Simulation summary

DFT-LDA run on AlGeSiO6 [P2] finished: cell length a = 5.200 Å, lattice parameter b = 5.922 Å, length of lattice vector c = 5.235 Å, ρ_calc = 2.614 g/cm³, average nearest-neighbour interatomic distance = 1.663 Å, conventional-cell β = 118.2 deg
r2SCAN meta-GGA run on RePdS2Se2 [P3m1] finished: net magnetization = 0.22 μ_B/atom
DFT (PBEsol) run on CrCuTe2 [P-4m2], constrained to the CuAsTe2 lattice finished: electronic DOS in a window of about ±0.2 eV centered on the Fermi energy = 0.493 states/eV per atom, Fermi velocity averaged over the Fermi surface = 3.380 10⁵ m/s, DOS spin polarization near EF = 86.48 %, maximum local spin moment = 3.282 μB
DFT-LDA run on BAlN2 [P3m1] finished: calculated lowest direct band-gap energy E_dir = 4.885 eV
DFT (PBEsol) run on ZrTa2TiSi4 [Pmmm], at 3 GPa finished: longest Ta bond length in the first coordination shell = 3.002 Å, (V − V0)/V0 = -1.855 %
DFT (PBEsol) run on SnCuNi2 [Pmm2], constrained to the Ag2CuSn lattice finished: average nearest-neighbour interatomic distance = 2.679 Å, average Ni-site bond length (12 nearest neighbors) = 2.874 Å
DFT (PBEsol) run on VCsBr3 [P63/mmc], biaxially strained by -1.5% in the (0001) plane finished: out-of-plane strain normal to (0001) = 0.483 %
PET-MAD-S 1.6 (machine-learned potential) run on MoNbN2 [R-3m] (remark: doubtful: it relaxed to a cell whose proportions differ from the given one's by over 8%) finished: E_f = -0.64 eV per atom